Crystal & Case & Theory & Remark & Electron SBH at the interface on the tail side of the polarization vector [eV] & Electron injection barrier at the electrode to which the polarization points [eV] & Φ$_p$ (P pointing away from the interface) [eV] & p-type SBH (polarization into the interface) [eV] \\
\hline
short-circuited SrRuO$_3$/BaTiO$_3$/SrRuO$_3$ (001) capacitor with a tetragonal P4mm film and SrO-terminated electrodes & 17 cation planes thick, ending in TiO2, cubic perovskite SrRuO3 strained to fit the film, abrupt single-domain model, with Zr in place of all the outermost cations at its top interface, polarized away from the top interface & spin-polarized r²SCAN+rVV10 on geometries relaxed without spin & the same calculation in HSE06 missed its lab check; a band edge is near the Fermi level in r2SCAN+rVV10, so carriers may spill into the film & 0.85 & 0.24 & 1.37 & 1.98 \\